| formula | space group | method | energy separation of the spin-split valence bands [meV] | coefficient α of the SOC-induced valence-band spin splitting [eV Å] | conduction-band spin splitting [meV] | spin-splitting parameter α of the conduction band [eV Å] |
|---|---|---|---|---|---|---|
| AgRb2F3 | #15 | r²SCAN with spin–orbit coupling | 0.00 | 0.00 | 0.00 | 0.00 |
| TiCs2Br4F2 | #12 | r²SCAN with spin–orbit coupling | 0.00 | 0.00 | 0.00 | 0.00 |